crystal  space group  method  result
tetragonal Ca2Pd3ZnSn4  P-4m2  DFT-r2SCAN  ratio of absorption cross-section to particle volume for a small sphere suspended in water at wavelengths of 400 to 700 nm 28 μm²/μm³; ratio of absorption cross-section to particle volume for a small sphere suspended in water at wavelengths of 700 to 1350 nm 5.5 μm²/μm³
monoclinic CrMn4Ga  C2/m  DFT-r2SCAN  volume per atom 14.6 Å3/atom
tetragonal LiPr2AgO2Se2  P-4m2  DFT-r2SCAN  in-plane (ab) electron effective mass 0.30 m₀; me*[001] 0.41 m₀
tetragonal InGa2Al2  P4/mbm  DFT-r2SCAN  formation energy per atom 0.11 eV per atom
triclinic AuRu(SO4)2  P-1  DFT-r2SCAN  hole eff. mass (3° from a) 3.8 m₀; hole effective mass at 9° from the normal to the ac plane 14 m₀
monoclinic C7H5N4Tl  C2/c  DFT-HSE06  theoretical energy gap 4.30 eV
orthorhombic Mn5Co6Ge  Immm  DFT-r2SCAN  site-resolved magnetic moment (Ge) -0.08 μB
tetragonal LuCuOS  P4/nmm  r2SCAN shifted to the HSE06 gap  theoretical absorption edge offset above Eg 0.04 eV; lowest photon energy with direct absorption coefficient α_dir ≥ 10 μm⁻¹ 3.95 eV; direct contribution to the absorption coefficient at 589 nm 0.00 per μm; η_max of an ideal 0.5 μm thick solar cell (direct transitions only) 10.5 %
monoclinic CuGaTe4Cl4  P21/c  r2SCAN+rVV10  theoretical smallest direct gap 1.30 eV; bandgap calculated with spin–orbit coupling (SOC) 0.96 eV
tetragonal Sc4Au2O  I4/mmm  DFT-r2SCAN  formation energy per atom -1.43 eV per atom
tetragonal Zr2Cu2Sn  P4/mbm  DFT-r2SCAN  bare intraband plasma frequency ħω_p 2.19 eV; lowest principal unscreened plasma frequency 2.06 eV; first (lowest) plasmon energy 15.74 eV; solar-weighted absorptance of an optically thick sample 45 %; visible light transmittance of a 10 nm film 23 %; hyperbolic bandwidth 0.00 eV
Na3Bi2InS6  C2/m  DFT-r2SCAN  number of 3p electrons per sulfur atom in filled states 4.9; centroid of the occupied S 3p PDOS (E_VBM = 0) -2.05 eV